r2SCAN on r2SCAN+rVV10 geometries gives a Cl atom (bonded to Si) of gaseous chlorosilane (SiH3Cl) (isolated molecule) a Bader charge of Cl (ground state) of -0.77 e and a Bader charge of Cl (with the core hole, counting its charge) of 0.05 e.
DFT-PBEsol gives the Al adatom on Al/Cu-terminated D513 Cu2Al3(11-20) (unreconstructed) (remark: not checked against measurements; this ideal face wouldn't be stable in equilibrium) an effective formation energy (against the bulk, stoichiometric crystal at 300 °C) of -0.07 eV.
r2SCAN+rVV10 gives a slab model of the antipolar orthorhombic Pbca HfO2 (100) surface (free-standing, 3 cation layers) (bare slab, Miller indices for a 10.0 × 5.2 × 5.0 Å cell) (remark: the same calculation in HSE06 missed its lab check; it may have no barrier to the lower form; only metastable; the k-mesh can miss a band edge) an ionisation energy (from the bulk band edge, face with the higher vacuum level) of 8.09 eV and an ionisation energy (from the bulk band edge, face with the lower vacuum level) of 7.85 eV.
transition-state theory on HSE06-D3(BJ)//r2SCAN+rVV10 predicts that the reaction O-H* + Ru(PhEt)(Et-chd) → O-Ru(Et-chd)(PhEt·H)* (Ru(PhEt)(Et-chd) = (1-ethyl-1,4-cyclohexadiene)(ethylbenzene)ruthenium) on Cu2O(100) with 5.6×10¹⁴ cm⁻² bridging OH (copper native oxide model) (cell footprint 1.43 nm², gas pressure set to 10 Pa) (remark: r2SCAN+rVV10 missed its lab check on sticking probabilities; a lower path may exist; crowded by its periodic images; the product can fall back, so it assumes a further step that takes 1 s; with estimated vibrations) has a log10 of the net rate per site in s⁻¹, ignoring competing reactions (150 °C) of -17.0, a log10 of the net rate per site in s⁻¹, ignoring competing reactions (250 °C) of -16.4, a log10 of the net rate per site in s⁻¹, ignoring competing reactions (350 °C) of -16.3 and a log10 of the net rate per site in s⁻¹, ignoring competing reactions (450 °C) of -16.2.
ωB97X-D3(BJ) predicts that the post-reaction complex for the gas-phase silyl transfer SiH3N(CH3)2 + SiH2Cl2 → SiH3SiHCl2 + HN(CH3)2 (multiplicity: singlet) has a Si-N distance (bond that the reaction breaks) of 3.28 Å, a Si-N Mayer bond order (bond that the reaction breaks) of 0.00, a H-Si distance (bond that the reaction breaks) of 2.59 Å, a H-Si Mayer bond order (bond that the reaction breaks) of 0.00, a Si-Si distance (bond that the reaction forms) of 2.32 Å and a Si-Si Mayer bond order (bond that the reaction forms) of 0.93.
rev-vdW-DF2 gives (benzene)(1,3-cyclohexadiene)ruthenium adsorbed on bare Ru(0001) (undissociated, 0.99 molecules/nm²) (remark: partly dissociated, with a bond stretched by over 18%; at best metastable, as a reacted form is lower in r2SCAN+rVV10) a shortest bond from adsorbate Ru to surface Ru of 2.62 Å.
a mean-field microkinetic model on optB88-vdW//rev-vdW-DF2 (worse than guessing on published processes) predicts that thermal ALD of RhSi on Si-terminated MnP-type RhSi(011) (axes b < a < c) from [RhCl(CO)2]2, then SiCl4, then H2 (doses: 10 Pa for 2 s then 100 Pa for 10 s then 100 Pa for 10 s, with 5 s purges) (remark: this model missed its lab check; growth from the precursor alone may be false; the model has no sink for the precursor's carbon, so any that stays limits growth; saturation is unsure, as dense layers rebuild the surface; self-limited growth, off the film's composition) has a net Rh growth per cycle (200 °C) of 4.1 atoms/nm², a net Si growth per cycle (200 °C) of 0.00 atoms/nm², a net Rh growth per cycle (300 °C) of 6.7 atoms/nm² and a net Si growth per cycle (300 °C) of 0.00 atoms/nm².
DFT (r2SCAN) predicts that an O-for-C substitution paired with a vacancy on the C sublattice in 3C-SiC (global-minimum configuration found for each charge state) (remark: not checked against measurements) has a relaxation volume (charge +1, Fermi level at the valence band top) of -2.2 Å³, a relaxation volume (charge +1, Fermi level at the conduction band bottom) of -2.6 Å³, a slope of the formation energy with tensile biaxial strain in the (001) plane (charge +1, Fermi level at the valence band top, minimum over orientations) of 2 meV/%, a slope of the formation energy with tensile biaxial strain in the (001) plane (charge +1, Fermi level at the valence band top, maximum over orientations) of 61 meV/%, a slope of the formation energy with tensile strain under uniaxial stress along [110] (charge +1, Fermi level at the valence band top, minimum over orientations) of -111 meV/% and a slope of the formation energy with tensile strain under uniaxial stress along [110] (charge +1, Fermi level at the valence band top, maximum over orientations) of 176 meV/%.
DFT (LDA) predicts that scandium- and fluorine-doped TiO2 of the α-PbO2 type (1 Sc in place of titanium and 1 F in place of oxygen in 8 formula units) (stress-free, lowest-energy arrangement identified) (remark: the same calculation in r2SCAN+rVV10 missed its lab check; these methods wrongly put other TiO2 phases below rutile; the α-PbO2-type cell's phonons weren't tested) has an energy relative to the rutile phase of -19.4 meV per formula unit.
r2SCAN+rVV10 gives Si-doped m-ZrO2 (P21/c), 6.25 cat% Si (Zr30Si2O64 SQS supercell, one configuration, matched to the polar phase's (111) plane at -1% biaxial strain, own lowest-energy orientation) (remark: the monoclinic phase is strongly distorted) an effective coordination number of Si of 4.0, a mean bond length of Si of 1.669 Å, an effective coordination number of Zr of 6.2, a mean bond length of Zr of 2.124 Å, an effective coordination number of O of 2.9 and a mean bond length of O of 2.071 Å.
PBEsol on rescaled r2SCAN geometries gives an unsupported Ø 1 nm nanowire with [0001] axial orientation, made of Os (No. 194) (24 atoms per unit cell, T = 300 K, transport along the wire axis) (remark: not checked against measurements; functionals differ widely on its moments) a ballistic conductance (Fermi level shifted by -0.2 eV) of 7.88 G₀, a ballistic conductance (Fermi level shifted by -0.1 eV) of 10.6 G₀, a ballistic conductance (Fermi level shifted by +0.1 eV) of 13.0 G₀ and a ballistic conductance (Fermi level shifted by +0.2 eV) of 13.2 G₀.
rev-vdW-DF2 predicts that atomic Co adsorbed on Co/Si-terminated CoSi(100) precovered with 6.8 SiCl per nm² (lateral cell area: 1.17 nm²) (remark: the layer has a lower arrangement that the search missed) has a net Bader charge on the adsorbate of -0.34 e, a work function change on adsorption of -0.18 eV and a highest harmonic wavenumber of the adsorbate of 268 cm-1.